Mg2RuGa(10-10) [P63/mmc], 3.7 Å thick film by HSE06 => E_vac − EF 3.33 eV
Nb2CSSe, neutral missing niobium atom (6-fold site) in a sheet, calculated in a cell of 35 atoms by LDA (remark: doubtful) => E_vac − EF 5.58 eV
Co2AsTe2, tin atom occupying an arsenic lattice site in a sheet, 1 out of 7 by mBEEF (remark: doubtful) => E_vac − EF 5.09 eV
Sr4RhAg, (010) surface slab, about 14 Å thick, orientation given in the ordered crystal's axes, with calcium in place of the outermost strontium by vdW-DF-C09 => E_vac − EF 1.79 eV
ScCoGe [P-62m], (10-10) surface, 5.5 Å film by HSE06 (remark: doubtful: the cells may be in different spin or electronic states, so their differences needn't come from the stated change) => E_vac − EF 3.31 eV
purple plague (AuAl2) [Fm-3m], (311) surface, 9.1 Å film by HSE06 => E_vac − EF 4.65 eV
D019 Fe3Ge(10-11) [P63/mmc], 12.0 Å thick film by r2SCAN (remark: doubtful) => E_vac − EF 4.06 eV
AgCu5(010) [Cmmm], 10.9 Å thick film by r2SCAN+SOC => E_vac − EF 4.57 eV
MnCo2Al3(110) [P4/mmm], 8.0 Å thick film by LDA => E_vac − EF 4.79 eV
UMn4P2(100) [P42/mnm], 3.5 Å thick film by PBEsol+SOC (remark: doubtful) => E_vac − EF 4.62 eV
Pt2AuZn7 [P3m1], (11-20) surface, 8.5 Å film by PBEsol => E_vac − EF 4.68 eV
LaPd2Ga(11-20) [R-3m], 8.8 Å thick film by rev-vdW-DF2 => E_vac − EF 3.91 eV
HfCu2Al(10-10) [P63/mmc], 10.8 Å thick film by HSE06 => E_vac − EF 3.74 eV
ZrWMoN2(010) [Cc], 5.2 Å thick film by TM => E_vac − EF 3.42 eV
Mn3Co4Ga(100) [I4/mmm], 4.0 Å thick film by PBEsol => E_vac − EF 4.59 eV
ZrTaW2C4(010) [P21/m], 7.8 Å thick film by PBEsol => E_vac − EF 4.15 eV
Ca2MgAg3(10-10) [P-3m1], 4.3 Å thick film by BEEF-vdW (remark: doubtful) => E_vac − EF 3.23 eV
KAu3Sn3(100) [Pmmn], 7.0 Å thick film by HSE12s => E_vac − EF 3.64 eV
Mg6ZnIn2 [P-62m], (10-10) surface, 14.0 Å film by HSE06 => E_vac − EF 3.92 eV
HfTa2TiSe8 [Cm], 2D sheet, 2-layer by r2SCAN+SOC => E_vac − EF 5.09 eV
VTaC2 [C2/m], (100) surface, 19.4 Å film by vdW-DF => E_vac − EF 3.82 eV
CaScAu4, (110) surface slab, approx. thickness 10 Å, Pd instead of the outermost Au by HSE06 => E_vac − EF 3.27 eV
Pt7Ni2, (11-20) surface slab, around 7 Å thick, {211} surface in the parent cubic setting by LDA => E_vac − EF 5.81 eV
SrSc4Zn5(110) [P4/mmm], 7.2 Å thick film by r2SCAN => E_vac − EF 3.58 eV